Hf$_2$Sn [#140], lattice fixed to that of Hf$_2$Ge by r2SCAN → average distance from each atom to its closest neighbor 2.729 angstrom, ⟨d$_{NN}$⟩ (Sn site, 10-fold coordination) 2.805 angstrom
Ba2ZnCu [P4/mmm], on the lattice of Ba2AuCu by r2SCAN → phonon-induced electrical resistivity parallel to the basal plane at 300 K 61.33 μΩ-cm, phonon-induced electrical resistivity in the c direction at 300 K 56.74 μΩ-cm, λ 1.172, electronic mean free path at T = 300 K 2.155 nm